Computed values

Compound & Space group & Theory & Result \\
\hline
YRu2RhGa4 & No. 166 & r2SCAN & n(Y 4d) per atom summed over filled states 2.0; barycentre of the filled part of the Y 4d band referenced to the Fermi energy -2.22 eV; n(Ru 4d) per atom summed over filled states 7.5; barycentre of the filled part of the Ru 4d band referenced to the Fermi energy -2.03 eV; n(Rh 4d) per atom summed over filled states 8.4; barycentre of the filled part of the Rh 4d band referenced to the Fermi energy -2.94 eV \\
LiAg2CuCl4 & No. 31 & r2SCAN & n(Ag 4d) per atom summed over filled states 9.9; barycentre of the filled part of the Ag 4d band referenced to the valence band edge E_v -3.00 eV; n(Cu 3d) per atom summed over filled states 9.9; barycentre of the filled part of the Cu 3d band referenced to the valence band edge E_v -0.40 eV; n(Cl 3p) per atom summed over filled states 5.6; barycentre of the filled part of the Cl 3p band referenced to the valence band edge E_v -4.32 eV \\